Simulation summary

According to r2SCAN+rVV10, the band of the N-C stretch of CH2 bonded to C and N (mixed with the rock of CH3 bonded to C; the lower in wavenumber of 2 such; one mode per cell) at the reacting site after the step O-H* + Hf(NEtMe)4 → O-Hf(NEtMe)3* + HNEtMe on (101) surface of α-cristobalite SiO2 with 4.9 Q³ silanols/nm² (1.6 nm² cell) (remark: such values missed their lab check in r2SCAN+rVV10; the product may have lower forms) has a harmonic frequency of 866 cm^-1.
At the r2SCAN+rVV10 level, the band of the Si-H stretch of SiH bonded to three Si (2 modes per cell) at the reacting site before the step Si2H5* → SiH* + SiH4(g) (at two bonded surface atoms (Si-Si2H5 and Si-H)) on otherwise H-covered Si(110) (1.3 nm² cell) shows an intensity-weighted centroid of the harmonic frequencies of 2162 cm^-1, an anharmonic wavenumber ν̃_anh (Morse approximation) of 2083 cm^-1 and a harmonic vibrational frequency upon H-to-D isotopic substitution of 1554 cm^-1.